## CsLi2RhCl6 [R-3], under an applied pressure of 6 GPa
HSE06 results
calculated band-gap energy: 3.7 eV

## FeNi4 [Immm], +3% biaxial strain parallel to (100)
HSE06 results
average volume per atom: 12 Å^3/atom

## Rb2K3NaO2Te [Pmm2]
r2SCAN results
lowest optical-branch frequency at the BZ center (negative for an imaginary mode): 53.64 cm-1

## VMoF6 [R-3], +1.5% uniaxial deformation along [11-20]
HISS results
lowest optical-branch frequency at the BZ center (negative for an imaginary mode): 88.89 cm-1

## AlB2-type ScZn2
r2SCAN results
cell parameter a: 4.311 Å
c: 3.184 Å
crystal density: 5.693 g cm⁻³
mean distance to the closest neighbouring atom: 2.644 Å

## Lu2SbTe [P4/mmm]
OFR2 results
formation energy per atom: -1.2 eV/atom

## Ag2ZrCl6 [R-3]
rVV10 results
average volume per atom: 25 Å^3/atom

## ordered Hf0.75Ti0.25C [Cmmm]
MACE-MPA-0 (machine-learned potential) results
incompressibility: 267 GPa

## K3Sc3Se2STe3 [Cm], -0.8% uniaxial deformation along [100]
r2SCAN results
strain energy E_s: 0.365 meV/atom
uniaxial stress (+ tensile, − compressive): -0.511 GPa

## MgZrAuZn [F-43m]
HSE06 results
C44: 66.08 GPa
VRH Poisson's ratio: 0.313
longitudinal sound speed in the polycrystalline material: 4.390 km/s
transverse elastic wave velocity in the polycrystal: 2.288 km/s
θ_D from the mean sound velocity: 289.7 K

## Ta3Pd [Pm-3n]
r2SCAN-L results
formation energy per atom: -0.1 eV/atom

## NbCu3 [P6_3/mmc]
PET-OMat-S (machine-learned potential) results
formation energy per atom: 0.2 eV/atom